Task: estimate the DFT (LDA) result for a neutral Sn monovacancy (site 2 of 2) in Sn4ZrSe10 [P-3m1, #164] (45-atom cell) (remark: doubtful: the cell's symmetry or starting geometry may have kept it from a lower structure).
Answer: total magnetic moment per cell 0.223 Bohr magnetons and maximum local spin moment 0.046 Bohr magnetons

Q: What does DFT-HSE06 give for Cl on the O site in cubic uranium dioxide (1 in 16)?
A: The total magnetic moment per cell is 17 Bohr magnetons and the maximum local spin moment is 1.740 Bohr magnetons.

Task: estimate the DFT-PBEsol result for a neutral interstitial He atom in CuMg2As2O8 [P-1, #2] (26-atom cell).
Answer: total magnetic moment per cell 2 Bohr magnetons and maximum local spin moment 0.626 Bohr magnetons

Task: estimate the DFT-HSE06 result for B on the Zn site (site 2 of 3) in Zn3S2Se [P21, #4] (1 in 12) (remark: doubtful).
Answer: total magnetic moment per cell 0.000 Bohr magnetons and maximum local spin moment 0.000 Bohr magnetons

Task: estimate the vdW-DF2 result for Cu on the In site in ε-indium sulfide (1 in 12).
Answer: total magnetic moment per cell 1.999 Bohr magnetons and maximum local spin moment 0.477 Bohr magnetons

Q: What does optB88-vdW give for a neutral P interstitial in B4PAs2Sb [Pmm2, #25] (64-atom cell) (remark: doubtful: the moment doesn't fit the electron count, so bands are partly filled on this k-mesh)?
A: The total magnetic moment per cell is 0.840 Bohr magnetons and the maximum local spin moment is 0.089 Bohr magnetons.

Q: What does DFT-r2SCAN give for vanadium on the Ru site in RuLaBa2O6 [R-3, #148] (1 in 4) (remark: not the ground state)?
A: The total magnetic moment per cell is 9 Bohr magnetons and the maximum local spin moment is 1.811 Bohr magnetons.

Q: What does MS2 give for a neutral Mg monovacancy in Ac2MgO4 [I4/mmm, #139] (35-atom cell)?
A: The total magnetic moment per cell is 1.996 Bohr magnetons and the maximum local spin moment is 0.286 Bohr magnetons.

Task: estimate the r²SCAN+D3(BJ)-ATM result for Ga on the Zn site (4-fold site) in ordered inverse spinel zinc orthotitanate (1 in 8).
Answer: total magnetic moment per cell 1 Bohr magnetons and maximum local spin moment 0.341 Bohr magnetons

Task: estimate the SOGGA11 result for a neutral I vacancy (3-fold site) in Zn3PBrI2 [Pm] (28-atom cell).
Answer: total magnetic moment per cell 1 Bohr magnetons and maximum local spin moment 0.121 Bohr magnetons

Q: What does DFT-PBEsol give for a neutral O monovacancy (site 1 of 3) in Ni3Se4O10Cl2 [C2/m, #12] (38-atom cell) (remark: not the ground state)?
A: The total magnetic moment per cell is 12 Bohr magnetons and the maximum local spin moment is 1.537 Bohr magnetons.

Q: What does r²SCAN+D3(BJ)-ATM give for a neutral H interstitial in AgCN4H4 [P-1, #2] (40-atom cell) (remark: doubtful: the cell isn't fully relaxed)?
A: The total magnetic moment per cell is 1 Bohr magnetons and the maximum local spin moment is 0.223 Bohr magnetons.

Task: estimate the DFT-PBEsol result for Cr on the Mo site in Al4CuMo [P4/mmm, #123] (1 in 4) (remark: doubtful).
Answer: total magnetic moment per cell 1.454 Bohr magnetons

Task: estimate the TASK result for a neutral Cl monovacancy in CdTlSbCl6 [P312, #149] (27-atom cell).
Answer: total magnetic moment per cell 0.997 Bohr magnetons and maximum local spin moment 0.406 Bohr magnetons

Q: What does DFT-r2SCAN give for a neutral B-on-P antisite in Ga3BN3P [P3m1] (32-atom cell) (remark: doubtful: the moment doesn't fit the electron count, so bands are partly filled on this k-mesh)?
A: The total magnetic moment per cell is 0.625 Bohr magnetons and the maximum local spin moment is 0.135 Bohr magnetons.

Q: What does optPBE-vdW give for Te substituting for Ga in hexagonal InGaO3 [P63/mmc] (12.5% Te) (remark: doubtful)?
A: The total magnetic moment per cell is 0.000 Bohr magnetons and the maximum local spin moment is 0.000 Bohr magnetons.

Q: What does DFT-PBEsol give for a neutral Ac monovacancy in YAcNa2Se4 [P2/m, #10] (32-atom cell) (remark: doubtful: the moment doesn't fit the electron count, so bands are partly filled on this k-mesh)?
A: The total magnetic moment per cell is 2.877 Bohr magnetons and the maximum local spin moment is 0.311 Bohr magnetons.

Task: estimate the DFT-PBEsol result for Mn substituting for Cu in Cu2ZnSnS4 [I-42m] (1 in 8) (remark: doubtful: the moment doesn't fit the electron count, so bands are partly filled on this k-mesh).
Answer: total magnetic moment per cell 4.441 Bohr magnetons and maximum local spin moment 3.935 Bohr magnetons

Q: What does DFT-r2SCAN give for Te on the Cl site in HfCs2F4Cl2 [C2/m, #12] (1 in 8)?
A: The total magnetic moment per cell is 1 Bohr magnetons and the maximum local spin moment is 0.605 Bohr magnetons.

Task: estimate the DFT (LDA) result for Co2S25 [P1, #1] (close pair).
Answer: total magnetic moment per cell 2.001 Bohr magnetons and maximum local spin moment 1.520 Bohr magnetons

Q: What does vdW-DF2 give for a neutral W monovacancy (site 1 of 4) in W2SSe3 [P3m1, #156] (48-atom cell) (remark: doubtful: the moment doesn't fit the electron count, so bands are partly filled on this k-mesh)?
A: The total magnetic moment per cell is 0.670 Bohr magnetons and the maximum local spin moment is 0.095 Bohr magnetons.

Task: estimate the DFT-r2SCAN result for Ge on the Sb site in Sr3BSbO3 [P63/mmc, #194] (1 in 6).
Answer: total magnetic moment per cell 1 Bohr magnetons

Q: What does HISS give for a neutral Co monovacancy in AlCu6Co [P4/mmm, #123] (32-atom cell) (remark: doubtful)?
A: The total magnetic moment per cell is 1.875 Bohr magnetons.

Q: What does DFT-r2SCAN give for Zr on the Mo site in wolframite-type magnesium molybdate (12.5% Zr)?
A: The total magnetic moment per cell is 2 Bohr magnetons and the maximum local spin moment is 0.439 Bohr magnetons.